Calculations on a neutral Ag vacancy in NiAgAl3 [P3m1] (45-atom cell, from the pure elements) with optB88-vdW (remark: doubtful: it includes the strain energy of another functional's geometry) yield a formation energy E_f of 0.1 eV.

With DFT-PBEsol, we obtain for Ni_Co in MoIr₂Co intermetallic [Cmcm] (sublattice concentration 1/8) a substitution energy E_sub of 0.2 eV.

With r2SCAN+D3(BJ)-ATM, we obtain for a (110)-oriented surface of Ga₂NP [Pmc2₁] (thickness t = 15.2 Å) a VBM depth below vacuum of 5.4 eV.

With mBEEF, we obtain for Y substituting for V in tetragonal scheelite BiVO4 [I41/a] (25% Y) a calculated widest DOS gap near the Fermi level E_F of 1.478 eV and a calculated electronic gap between occupied and empty levels of 1.478 eV.

With DFT (r2SCAN), we obtain for Zr₂VCo₃ intermetallic [R-3m] a ΔH_f of -0.2 eV per atom.

With PBEsol+DMFT, we obtain for B2 FeSi a largest paramagnetic-state d-shell local moment at long times of 0.109 μB, a largest instantaneous d-electron local moment of 1.553 μB and a m*/m_band of 1.309.

With DFT-PBEsol, we obtain for a (100)-oriented surface of radium cadmium phosphide RaCd₂P₂ [I4/mmm] (thickness t = 8.5 Å) a specific surface energy of 0.8 J m-2.

Calculations on Ag2In4BiSbTe4 [C222] with DFT (r2SCAN) yield a Voigt–Reuss–Hill shear modulus of 15.44 GPa, a Hill Young's modulus E_H of 41.09 GPa, a mixing enthalpy with respect to I-4m2 AgIn₂SbTe₂ and I-4m2 AgIn₂BiTe₂ of 0.852 meV atom⁻¹, a Poisson's ratio ν_H in the Hill approximation of 0.331, a polycrystalline longitudinal sound velocity of 3.197 km s⁻¹ and a shear sound speed (polycrystalline) of 1.606 km s⁻¹.